First-principles data

1. orthorhombic Mo2V2Ge3Si5 [No. 38]: DFT (r2SCAN) cell length a 9.095 Å, cell parameter along the b axis 4.550 Å, lattice parameter c 7.919 Å
2. orthorhombic CrMg3N4 [No. 31], C_N defect (site 2 of 3), 1 in 16: hybrid DFT (HSE06) ΔE_sub 4.0 eV